Computed values

At the BLYP level, the PdRh2 (1 0 0) surface (I4/mmm) (thickness t = 5.4 Å) shows a workfunction of 4.55 eV.